Compound & Symmetry & System & Theory & Ionisation energy [eV] \\
\hline
LiSbTe2 & P-421m & (100) surface, 11.0 Å film & r²SCAN & 5.0 \\
(11$\bar{2}$0) As$_4$CdSY$_4$ surface & R3m & thickness t = 6.8 Å & GGA-PBE & 4.1 \\
ε-InSe & - & 2D form, 1-layer-thick film & LDA & 6.2 \\
(1 0 0) Rb$_2$S$_3$ surface & Cmc2$_1$ & thickness t = 11.0 Å & HSE06@PBE & 5.2 \\